Calculated properties

At the r2SCAN+rVV10 level, the reaction O-H* + SiCl4 → O-SiCl3* + HCl (first ligand exchange) on hydroxylated (101) surface of α-cristobalite SiO2, 4.9 OH nm⁻², all single silanols (1.63 nm² cell) (remark: this method missed its lab check on barriers) shows an activation energy with respect to the adsorbed reactant of 0.86 eV, a ΔE_TS with reactants at infinite separation as reference of 0.45 eV, an activation energy of the reverse reaction starting from the adsorbed products of 1.38 eV and an effective energy barrier including the desorption step (largest climb from any state to any later state) of 0.86 eV.

At the r2SCAN+rVV10 level, the reaction SiHCl3(g) → SiHCl2* + Cl* (dissociative adsorption; the two halves go to the two atoms of one dimer) at whichever two nearby dimer atoms give the lowest path (bare Si and bare Si) on biaxially strained (+1.5%) clean Si(001)-(2×1) (2.44 nm² cell) (remark: this method missed its lab check on barriers; a barrierless path may exist) shows an activation energy with respect to the adsorbed reactant of 0.12 eV, a ΔE_TS with reactants at infinite separation as reference of -0.27 eV, an activation energy for the back reaction of 2.20 eV and an E_a,overall (largest energy increase from any state to a later one) of 0.12 eV.